Calculated properties

formula	space group	method	remark	result
gallium in silicon (001) strained by +3.35% and exposed to antimony at Δμ = −0.39 eV	-	r2SCAN	-	excess surface free energy per unit area 0.669 J m-2; clearing chemical potential -1.14 eV; phase-boundary distance 0.69 eV; ΔE_seg -0.518 eV
PrFeSi2	P21/m	r2SCAN	4f moments left out	maximum magnetic moment on an individual atom 1.72 μ_B; saturation magnetic polarisation Js 0.00 T; magnitude of the spin polarisation P at the Fermi energy 0.0 %; energy advantage of parallel spin alignment over the best alternative arrangement -117 meV per magnetic atom
F–Si(NH)–O–Si–CH3 surface dimer (ε = +1%)	-	VASP (PBE, half hole)	-	shift of the oxygen 1s core level -0.91 eV; Si(2p) core-electron binding energy shift at the left atom 2.05 eV; Si 2p binding energy shift of the right atom 1.17 eV
Sn3Ir3YLa2	Amm2, no. 38	PBE	-	magnetization M 0.00 Bohr magnetons per atom